{"formula": "*BF3 → *BF2 + *F over W(110)", "xc": "harmonic transition-state theory on rev-vdW-DF2", "remark": "this method missed its lab check on barriers", "log10 of the forward rate constant in s⁻¹ at 200 °C": 9.8, "log10 of the forward rate constant in s⁻¹ at 300 °C": 10.4, "log10 of the forward rate constant in s⁻¹ at 400 °C": 10.8, "log10 of the reverse reaction rate per site in s⁻¹ at unit coverages and 300 °C": 10.5, "log10 of the reactive sticking coefficient at 300 °C": -0.7}